Calculated properties

We ran rev-vdW-DF2 on the reaction MoCp(CO)2* → Mo(CO)2* + (Cp)* on Mo(110) precovered with 11.4 O per nm² (1.75 nm² cell) (remark: this method missed its lab check on clean surfaces' barriers; the layer has a lower arrangement that the search missed; the barrier may be far too high, as the path may not begin at the reactant's lowest pose) and found that its activation barrier relative to the adsorbed reactant is 4.07 eV.
We ran optB88-vdW//rev-vdW-DF2 on the surface reaction COOH_ads → COH_ads + O_ads on single-crystal Ru(101̄1) (remark: the same calculation in rev-vdW-DF2 missed its lab check) and found that its activation barrier relative to the adsorbed reactant is 0.69 eV.